Simulation summary

| Crystal | Space group | System | Method | Remark | Result |
|---|---|---|---|---|---|
| Cd2AgAlTe4 | I-42m | - | r2SCAN+rVV10 | - | calculated band gap 1.39 eV |
| Co$_5$Ni | P2/m, No. 10 | on the lattice of NiCu5 | EAM (force field) | without LO-TO splitting | maximum zone-center phonon frequency (no LO-TO splitting) 285 cm^-1 |
| AlBa$_2$Ga | R3m, No. 160 | +1.5% biaxial strain in the (0001) plane | r²SCAN | - | average DOS within approximately ±0.2 eV of the Fermi level 0.467 states/eV per atom; elastic strain energy 3.765 meV per atom; direction-averaged in-plane stress σ$_{ip}$ (positive for tension) 0.959 GPa |
| Cu$_4$Sn | I4/m, No. 87 | - | MACE-MPA-0 (machine-learned potential) | - | largest normal-mode wavenumber at the simulation cell's Brillouin-zone center 196.0 cm^-1 |
| BaBr$_2$H | P2/m, No. 10 | - | r²SCAN | - | unit-cell parameter a 5.462 Å; unit-cell parameter b 5.502 Å; unit-cell parameter c 7.765 Å; volumetric mass density 4.244 g/cc; mean nearest-neighbour (NN) spacing 2.577 Å; angle between the a and c axes of the conventional cell 90.62 ° |
| AsBa$_4$BiO$_8$ | Cmmm, No. 65 | -0.75% uniaxial strain along [100] | vdW-DF-cx | - | calculated min. direct gap 2.100 eV |
| Cl$_2$Pb | P2$_1$/m, No. 11 | +1.5% biaxial strain in the (100) plane | HSE | - | first-shell Pb bond distance (max.) 3.115 Å; (100) out-of-plane strain -1.483 % |
| Cd$_5$PbSe$_6$ | C2/m, No. 12 | - | r²SCAN | - | isotropic aggregate V$_S$ 2.044 km s⁻¹; Debye characteristic temperature from elastic data 235.8 K |